Simulation summary

We ran r²SCAN+rVV10//rev-vdW-DF2 on the reaction Rh(acac)(cod)* → Rh(cod)* + acac* on Rh(111) precovered with 1.3 acac per nm² (1.57 nm² cell, acac: acetylacetonate, cod: 1,5-cyclooctadiene) (remark: the same calculation in rev-vdW-DF2 missed its lab check on clean surfaces' barriers; the slab's lower magnetic state isn't used) and found that its E_a from the adsorbed reactant is 0.55 eV and its transition-state energy relative to the gas-phase reactant is -2.50 eV.